Calculated properties

| Compound | Functional | Remark | Result |
|---|---|---|---|
| amorphous Ge50Se27Te23 | r2SCAN+rVV10 | a learned potential made the glass | ρ 5.181 g/cm^3; Young modulus 32.277 GPa; average number of nearest neighbors per atom 3.027; average bond length 2.595 Å; ΔE_form -0.031 eV atom⁻¹ |
| amorphous Al54Hf32Mg14 oxide | r2SCAN+rVV10 | a learned potential made the glass | ρ 5.595 g/cm^3; Young modulus 142.338 GPa; average coordination number of the cations 5.164; average bond length 1.952 Å; ΔE_form -3.366 eV atom⁻¹ |
| glassy Sn₁₆.₄Hf₁₀.₇Zn₅In₃.₆O₆₄.₄ | r2SCAN+rVV10 | a learned potential made the glass | ρ 7.391 g/cm^3; Young modulus 122.793 GPa; average coordination number of the cations 5.771; average bond length 2.079 Å; ΔE_form -2.347 eV atom⁻¹ |
| amorphous Ni54Ti27Mo19 | r2SCAN | a learned potential made the glass | ρ 7.97 g/cm^3 |
| amorphous Al-Sr-O (cation ratio Al:Sr = 74:26) | r2SCAN+rVV10 | a learned potential made the glass | ρ 3.44 g/cm^3 |
| glassy germanium-selenium-sulfur (31 at.% Ge, 46 at.% Se and 23 at.% S) | r2SCAN+rVV10 | a learned potential made the glass | ρ 3.55 g/cm^3 |
| amorphous Sn80Si12Zn8 oxide | r2SCAN+rVV10 | a learned potential made the glass | ρ 6.03 g/cm^3 |
| glassy Si₂₃.₅Mg₂₀.₁O₃₅N₂₁.₄ | r2SCAN+rVV10 | a learned potential made the glass | ρ 2.89 g/cm^3 |
| glassy antimony-tellurium-selenium (5 at.% Sb, 8 at.% Te and 87 at.% Se) | r2SCAN+rVV10 | a learned potential made the glass | ρ 4.504 g/cm^3; Young modulus 13.645 GPa; average number of nearest neighbors per atom 2.084; average bond length 2.448 Å; ΔE_form 0.072 eV atom⁻¹ |
| amorphous Si59Al33Li8 oxide | r2SCAN+rVV10 | a learned potential made the glass | ρ 2.447 g/cm^3; Young modulus 83.353 GPa; average coordination number of the cations 4.089; average bond length 1.707 Å; ΔE_form -2.990 eV atom⁻¹ |
| glassy antimony-tellurium-selenium (34 at.% Sb, 34 at.% Te and 32 at.% Se) | r2SCAN+rVV10 | a learned potential made the glass | ρ 5.589 g/cm^3; Young modulus 22.141 GPa; average number of nearest neighbors per atom 2.632; average bond length 2.770 Å; ΔE_form -0.084 eV atom⁻¹ |
| glassy Si₂₇.₂O₆₀.₅Na₁₂.₃ | r2SCAN+rVV10 | a learned potential made the glass | ρ 2.33 g/cm^3 |
| amorphous SiMgOxNy (Si:Mg = 87:13, O:N = 57:43) | r2SCAN+rVV10 | a learned potential made the glass | ρ 2.72 g/cm^3 |
| non-crystalline zirconium-iron (72 at.% Zr and 28 at.% Fe) | r2SCAN | a learned potential made the glass | ρ 6.81 g/cm^3 |
| glassy antimony-selenium (16 at.% Sb and 84 at.% Se) | a learned potential | - | ρ 4.607 g/cm^3; total atom concentration 32.326 atoms/nm³ |
| glassy Si₃₃.₃Al₆.₈O₂₆.₄N₃₃.₆ | r2SCAN+rVV10 | a learned potential made the glass | ρ 2.917 g/cm^3; Young modulus 190.621 GPa; average coordination number of the cations 4.025; average bond length 1.723 Å; ΔE_form -1.862 eV atom⁻¹ |
| amorphous Y56Hf27Al12Ta5 oxide | r2SCAN+rVV10 | a learned potential made the glass | ρ 6.387 g/cm^3; Young modulus 127.830 GPa; average coordination number of the cations 6.187; average bond length 2.193 Å; ΔE_form -3.723 eV atom⁻¹ |
| amorphous Co84B8Ta4Zr4 | r2SCAN | a learned potential made the glass | ρ 9.10 g/cm^3 |
| glassy Si₁₈Al₁₄.₉Sc₆.₃O₄₆.₈N₁₄ | a learned potential | - | ρ 2.890 g/cm^3; total atom concentration 81.508 atoms/nm³; average coordination number of the cations 4.387 |
| non-crystalline nickel-iron-hafnium (49 at.% Ni, 40 at.% Fe and 11 at.% Hf) | r2SCAN | a learned potential made the glass | ρ 9.50 g/cm^3 |
| glassy B₁₁.₃Ge₈.₁Zr₈.₁Si₇.₇O₆₄.₈ | r2SCAN+rVV10 | a learned potential made the glass | ρ 3.311 g/cm^3; Young modulus 55.509 GPa; average coordination number of the cations 4.124; average bond length 1.739 Å; ΔE_form -2.673 eV atom⁻¹ |
| amorphous Si38Y33Sr20Ti9 oxide | a learned potential | - | ρ 3.914 g/cm^3; total atom concentration 70.590 atoms/nm³; average coordination number of the cations 5.624 |
| amorphous Si71Al29 oxynitride with 33% N | r2SCAN+rVV10 | a learned potential made the glass | ρ 2.715 g/cm^3; Young modulus 130.270 GPa; average coordination number of the cations 4.047; average bond length 1.717 Å; ΔE_form -2.297 eV atom⁻¹ |
| amorphous Ga44In28Zn17Sn11 oxide | r2SCAN+rVV10 | a learned potential made the glass | ρ 6.038 g/cm^3; Young modulus 114.736 GPa; average coordination number of the cations 5.058; average bond length 2.023 Å; ΔE_form -1.845 eV atom⁻¹ |